First-principles data

Crystal & Space group & Functional & Bulk modulus [GPa] \\
\hline
Bi2NiGeO6 & R3 & r2SCAN & 122 \\
NiSnO₃ (nickel tin oxide) & R3c, rhombohedral & r2SCAN+U & 195 \\
Ba₂Cu₅Si₂ (barium copper silicide) & C2/m, monoclinic & r2SCAN & 57 \\
Nb₇Ru₆B₈ (niobium ruthenium boride) & P6/m, hexagonal & r2SCAN & 291 \\
Ra₃SnO (radium tin oxide) & Pm-3m, cubic & r2SCAN+rVV10 & 38 \\
Cl₄CuO₂U & P-1, triclinic & r2SCAN & 17 \\
L12 Co₃Pt & - & r2SCAN & 207 \\
TiVO4(OH) & Cc & r2SCAN+U+rVV10 & 49 \\
Sc-Ag-Zn compound Sc₂AgZn & Fm-3m, cubic & r2SCAN & 86 \\
CuAu₂TaTe₄ (copper gold tantalum telluride) & Pma2, orthorhombic & r2SCAN+rVV10 & 35 \\
LiO₄PrSi & I-4, tetragonal & r2SCAN & 122 \\
CsGaGe₄Se₁₀ & I-4, tetragonal & r2SCAN+rVV10 & 14 \\
HfP₂ (hafnium phosphide) & Pnma, orthorhombic & r2SCAN & 137 \\
PS₄Sm & I4₁/acd, tetragonal & r2SCAN & 42 \\
epsilon-Ag₃Sn & Pmmn, orthorhombic & r2SCAN+rVV10 & 97 \\
Ta-Os-Ir compound TaOsIr₂ & P4/mmm, tetragonal & r2SCAN & 354 \\
ZrI₃ (zirconium iodide) & P6₃/mcm, hexagonal & r2SCAN+D3 & 15 \\
K-Rh-Ga-Bi compound KRh₄Ga₂Bi₂ & P4/mmm, tetragonal & r2SCAN & 51 \\
CsHf₂Rh₈Sb₂ (cesium hafnium rhodium antimonide) & P4/mmm, tetragonal & r2SCAN & 79 \\
Co₃SbSe₂Te₃ & P2₁, monoclinic & r2SCAN & 89 \\
LaAlI6 & P-1 & r2SCAN & 4 \\
HfZr2O6 & Pca21 & r2SCAN & 210 \\
Ti-Ta-Re compound TiTa₃Re₄ & R-3m, rhombohedral & r2SCAN & 283 \\
MgCd₂MnTe₄ (magnesium cadmium manganese telluride) & I-4, tetragonal & r2SCAN & 40 \\
Sc3AsTe2 & C2/m & r2SCAN & 72 \\
Os₂TiGe (osmium titanium germanide) & Fm-3m, cubic & r2SCAN & 279 \\
Na-Pd-Ag compound NaPd₆Ag & P6₃/mmc, hexagonal & r2SCAN & 134 \\
Ir₂BeSi (iridium beryllium silicide) & P4/mmm, tetragonal & PBEsol & 283 \\
HgCd₂BeO₄ (mercury cadmium beryllium oxide) & Pmn2₁, orthorhombic & r2SCAN & 123 \\
Mg₅STe₄ & I-4m2, tetragonal & r2SCAN+rVV10 & 42 \\
O₇Si₂Sr₃ & P2₁/c, monoclinic & r2SCAN & 80 \\
Cu2Cd5InS8 & Pm & r2SCAN & 63 \\